DFT results

[rev-vdW-DF2] an adatom of Au on free-standing monolayer BiOCl (remark: depends on the cell's size; the same atoms are lower as another defect; not checked against measurements): binding energy of the free neutral atom to the sheet (positive if bound) = 0.90 eV
[ωB97M-V/SMD//B3LYP-D4] hydrolytic cleavage of the silicon–oxygen bond of the SiO2 model compound SiF3-OSi(OH)3 by H3O⁺ in aqueous acid, microsolvated by 4 extra waters, 1 mol/L etchant, associative route (remark: this method missed its lab check; probably too high, as the hydronium must stay beside the bond): Eel(reactant complex) − Eel(separated reactants) = -44.8 kJ/mol, electronic energy change from the separated reactants to the first transition state (forming the Si-O bond) = -37.7 kJ/mol, Eel(INT1, adduct) − Eel(separated reactants) = -49.3 kJ/mol, ΔE_elec of the H-transfer transition state TS2 vs. separated reactants = -35.5 kJ/mol, Eel(INT2, adduct) − Eel(separated reactants) = -51.7 kJ/mol, ΔEel of the H-transfer transition state TS3 vs. separated reactants = -20.6 kJ/mol
[HSE06+rVV10 on r²SCAN+rVV10 geometries] 1T-HfSe2 monolayer, free-standing, with adjacent upper-face and lower-face Se vacancies at minimum separation and one Ga atom, relaxed adsorbed position, 46 atoms per periodic cell of the sheet (remark: the spin state depends on the k-mesh): highest occupied level relative to vacuum on the atom side = -4.98 eV, lowest unoccupied level relative to vacuum on the atom side = -4.66 eV
[DFT-PBEsol] β-Si3N4(0001) with 6.0 NH2 and 6.0 NH per nm², band of the twist of CH2 bonded to C and Ru (mixed with the rock of CH2 bonded to C and Ru; the lower in wavenumber of 2 such; one mode per cell) at the reacting site after the step Ru(dmbd)(CO)3 → Ru(dmbd)(CO)2* + CO (dmbd = 2,3-dimethylbutadiene), 1.5 nm² cell (remark: such values missed their lab check in r2SCAN+rVV10; the product may have lower forms): vibrational frequency in the harmonic approximation = 756 cm-1
[RPBE//rev-vdW-DF2] SiH3Cl(a) → SiH3(a) + Cl(a) on Si-terminated t-MoSi2(112) predosed to a coverage of 16.9 F atoms/nm², A = 1.24 nm² (remark: not checked against measurements; the surface itself rearranges; the layer rearranges into a higher form than its reference, and a lower one may exist; the layer has a lower arrangement that the search missed; may include a further rebuilding of the surface): energy change of the surface reaction, each species adsorbed on its own = 2.25 eV
[DFT-r2SCAN] amorphous indium gallium zinc oxide (In:Ga:Zn = 2:1:3 in atomic ratio) with interstitial fluorine (remark: a learned potential made the glass; not checked against measurements; a lower hop is often missed; one hop doesn't show how mobile it is): standard deviation over sites of the lowest single-hop barrier for F migration, charge -1 = 0.28 eV
[harmonic transition-state theory on RPBE//rev-vdW-DF2] the reaction Al(CH3)3* + MoF5* → Al(CH3)3F* + MoF4* on Mo(110) (remark: only an estimate, as no saddle converged; further bonds break past the saddle): common logarithm of the rate constant of the forward reaction in s⁻¹ per site, at 200 °C and unit coverages = 3.9, common logarithm of the rate constant of the forward reaction in s⁻¹ per site, at 300 °C and unit coverages = 5.7, common logarithm of the rate constant of the forward reaction in s⁻¹ per site, at 400 °C and unit coverages = 7.0, 300 °C reverse rate constant per site at unit coverages, log10(k/s⁻¹) = 1.2
[r²SCAN ΔSCF on r²SCAN+rVV10 geometries] bare Al(111) surface, O atom (in OH; bonded to H, and to 2 Al of the surface) of the adsorbed product of the step H2O → OH* + H* (H2O dissociates at a bond to H), adsorbate coverage of 0.91 per nm² (remark: its lab check passed, but had no case like this; the product may have lower forms): O 1s binding energy (referenced to the Fermi level, calibrated to one measured line) = 532.00 eV
[r²SCAN with semicore states] amorphous In-Ga-O with In:Ga = 1:1, In atom (bonded to 6 O at 2.11 to 2.28 Å), pristine, quenched model 7 (remark: such values missed their lab check, which had only other elements; a learned potential made the glass): indium-115 quadrupolar coupling C_Q = 132 MHz
[DFT-HSE06] interstitial-type O defect near the boundary of a SiO2 layer on Si3N4, on the a-Si3N4 side, 1.4 Å from interface 2, bonds to Si: 2 at charge +2, 2 at charge -2 (remark: one site in one model; its depth differs with its charge; this method missed its lab check; includes rebonding): 1D configuration coordinate offset ΔQ, charge states 0/-2 = 17.0 amu^½ Å
[DFT-r2SCAN] crystalline GaAlAs2 (P-4m2) with 6.8×10²⁰ cm⁻³ of Mg impurities at 6.25% Ga-site occupancy, chemically ordered alloy, periodic neutral impurities, r2SCAN lattice of the undoped host, spin-orbit coupling neglected (remark: the same calculation in HSE06 missed its lab check): computed carrier-induced bandgap shift at matched hole density (undoped host, uniform neutralising background) = 0.013 eV, increase in the optical gap ΔEg,opt (undoped host, equal hole density in jellium) = 0.275 eV, m*_opt (undoped host + jellium, same hole concentration) = 0.486 m₀, unscreened plasma energy of the pristine host with as many holes and a uniform compensating background charge = 1.39 eV
[r²SCAN+rVV10//rev-vdW-DF2] Al(CH3)3* + NiCl2* -> Al(CH3)3Cl* + NiCl* on Al-terminated Ni2Al3 (10-11) (remark: the same calculation in rev-vdW-DF2 missed its lab check; further bonds break past the saddle): activation barrier with respect to the separately adsorbed reactants = 0.81 eV